amorphous SiO2 surface with an OH density of 4.1 nm⁻², reaction O-H* + HfCl4 → O-HfCl3* + HCl at a full inhibitor layer of butylphosphonic acid (bound by BuPO3H2 + OH* → PC4H10O3* + H2O; 3.4 per nm²), less one molecule per cell,, 1.45 nm² cell by r²SCAN+rVV10 (remark: one patch of a glass that a learned potential made; the slab has a lower form) → reacting H···Cl separation at the transition state 1.32 Å, reacting Hf···O separation at the transition state 2.11 Å, reacting O···H separation at the transition state 1.76 Å, reacting Hf···Cl separation at the transition state 2.84 Å